Computed values

PBEsol predicts that the (221)[1-10] Σ9 symmetric tilt grain boundary in fcc Cu (0 K tensile test normal to the GB at fixed cross section, bicrystal model with 80 sites, 5.1 Å smallest width and 12 Å GB spacing, plane waves up to 450 eV, elongation relative to the clean bicrystal, tension positive) has a normal stress σ at a strain of 0% of 0.0 GPa, a normal stress σ at a strain of 3% of 6.1 GPa, a normal stress σ at a strain of 6% of 10.5 GPa, a normal stress σ at a strain of 9% of 14.0 GPa, a normal stress σ at a strain of 12% of 16.6 GPa and a normal stress σ at a strain of 12.75% of 12.5 GPa.